{"compound": "TiAl5Mo3Ni3", "space_group": "Cmm2", "method": "HISS", "remark": "doubtful: the cell and its end members may not have kept one structure", "energy of mixing from Ti2MoNi and Al2MoNi in the P4/mmm structure [meV/atom]": 2.145}